Simulation summary

the CN adlayer on the Si-terminated (10-11) surface of hexagonal MoSi2 (cell cross-section 1.07 nm^2) was studied in optB88-vdW//rev-vdW-DF2 (remark: not checked against measurements; the surface itself rearranges; at best metastable in rev-vdW-DF2; lies above a mixture of thinner and denser layers in rev-vdW-DF2; may be far too high, as forms that rebuild the surface were set aside), where its average formation energy ΔE_form per adsorbed species at 9.4 adsorbates/nm², with gaseous CH4, NH3 and H2 as references equals 2.43 eV and its average formation energy ΔE_form per adsorbed species at 11.2 adsorbates/nm², with gaseous CH4, NH3 and H2 as references equals 2.50 eV.